DFT results

Within PBEsol+D3, a (10-10)-oriented surface of wurtzite lithium bromide (space group P6_3mc) (d_slab = 3.6 Å) is found to have an ionization energy of 7.25 eV.
A sheet of ZrSn4S10 (space group C2/m) (number of layers: 1) was studied in HSE06+D3(BJ), where its ionization energy equals 7.31 eV.
A sheet of aluminum monotelluride was studied in WC, where its ionization energy equals 5.08 eV.
A (100)-oriented surface of CuIrS2 (space group C2/m) (d_slab = 11.7 Å) was studied in r2SCAN meta-GGA, where its ionization energy equals 3.96 eV.
Within r2SCAN+D3(BJ)-ATM, a (001)-oriented surface of alumina (space group P2_1/c) (d_slab = 5.0 Å) is found to have an ionization energy of 7.21 eV.
A (11-20)-oriented surface of SrPtPoO6 (space group P312) (d_slab = 10.8 Å) was studied in optB86b-vdW, where its ionization energy equals 6.05 eV.
A sheet of Sn4PtS8Se2 (space group Cm) (number of layers: 1) was studied in HISS, where its ionization energy equals 7.07 eV.
Within DFT (PBEsol), a (11-20)-oriented surface of MgZn2N2 (space group P-3m1) (d_slab = 8.3 Å) is found to have an ionization energy of 4.81 eV.
Within sX-LDA, a (010) film of HgGa2Se2 (~9 Å thick ({11-20} of the parent hexagonal lattice), outermost Se replaced by Te) is found to have an ionization energy of 5.01 eV.
Within AM05, a (001)-oriented surface of B1 strontium sulfide (d_slab = 12.0 Å) is found to have an ionization energy of 4.18 eV.
Within r2SCAN+D3(BJ), a sheet of ZrSeTe (space group P2_1/m) (number of layers: 1) is found to have an ionization energy of 5.13 eV.
Au substituting for Cu in a sheet of Cu2SnCl6 (1 in 8) was studied in HSE12s, where its ionization energy equals 7.43 eV.
Within DFT (PBEsol), the (100) surface of NdSF (space group P4/nmm) (9.7 Å film) is found to have an ionization energy of 5.02 eV.
The (11-20) surface of LiLuTe2 (space group P-3m1) (8.4 Å film) was studied in DFT (PBEsol), where its ionization energy equals 5.27 eV.
A (100)-oriented surface of ordered GeS0.5Te0.5 (space group P2_1/m) (d_slab = 11.5 Å) was studied in HSEsol+SOC, where its ionization energy equals 4.82 eV.
A (101)-oriented surface of Rb2TeCl2Br4 (space group I4/m) (d_slab = 18.3 Å) was studied in HSEsol+SOC, where its ionization energy equals 6.50 eV.
Within DFT (PBEsol), a (11-20)-oriented surface of InGaAsSb (space group P3m1) (d_slab = 8.6 Å) is found to have an ionization energy of 4.92 eV.
Within r2SCAN+rVV10, a (100)-oriented surface of orthorhombic silver indium selenide (d_slab = 11.0 Å) is found to have an ionization energy of 5.80 eV.
A (101) film of PtTe (about 14 Å thick, with Se for the outermost Te) was studied in HISS, where its ionization energy equals 5.78 eV.
Within DFT-LDA, a sheet of TiSn3S8 (space group P2/m) (2 monolayers) is found to have an ionization energy of 6.59 eV.
The (11-20) surface of Mg2Pb2SnS5 (space group R-3m) (7.9 Å film) was studied in DFT (PBEsol), where its ionization energy equals 4.95 eV.
Within DFT-LDA, the (0001) surface of Na3Bi (space group P-3c1) (14.4 Å film) is found to have an ionization energy of 3.11 eV.
A (110)-oriented surface of K2MnH6 (space group Fm-3m) (d_slab = 8.6 Å) was studied in HSE06 hybrid DFT, where its ionization energy equals 6.33 eV.
Within r2SCAN meta-GGA, a (100)-oriented surface of Rb2PdH4 (space group P4_2/mnm) (d_slab = 14.5 Å) is found to have an ionization energy of 4.52 eV.
A (001)-oriented surface of Ca2CdO3 (space group Immm) (d_slab = 10.0 Å) was studied in r2SCAN+D3(BJ), where its ionization energy equals 3.50 eV.
Within DFT (PBEsol), a (100)-oriented surface of Na2CdSiSe4 (space group I-4) (d_slab = 16.7 Å) is found to have an ionization energy of 5.62 eV.
A (11-20)-oriented surface of CsScMnBr6 (space group P312) (d_slab = 13.6 Å) was studied in HISS, where its ionization energy equals 7.83 eV.
Within vdW-DF-cx, the (010) surface of CaLaAgTe3 (space group P21/m) (4.3 Å film) is found to have an ionization energy of 5.45 eV.
The (11-20) surface of Ga4NP3 (space group P3m1) (7.4 Å film) was studied in DFT (PBEsol), where its ionization energy equals 5.45 eV.
A sheet of Sb2S2Te (space group R-3m) (2 layers) was studied in HSE06+D3, where its ionization energy equals 6.16 eV.
A (010)-oriented surface of HgGeSe (space group P2_1/m) (d_slab = 9.9 Å) was studied in HSE06 hybrid DFT, where its ionization energy equals 4.49 eV.
Sn substituting for Bi in a sheet of SiBiTe3 (16.7% Sn) was studied in HSE06 hybrid DFT, where its ionization energy equals 5.14 eV.